First-principles data

At the r2SCAN meta-GGA level, SrMnP [P4/nmm] (pressure: 3 GPa) (remark: doubtful) shows a volume of 21.1 Å³/atom.
At the MACE-MPA-0+D3(BJ) (machine-learned potential) level, InGa2TeSe2 [P3m1] (pressure: 1.5 GPa) shows a volume of 26.7 Å³/atom.
At the HSE06 hybrid DFT level, In4Al2P3Sb2As [R3] ((10-10)-plane biaxial strain: -2.25%) shows a calculated band gap of 0.46 eV.
At the DFT (PBEsol) level, BaTiAs2O8 [P-3] shows a formation energy of -2.08 eV/atom.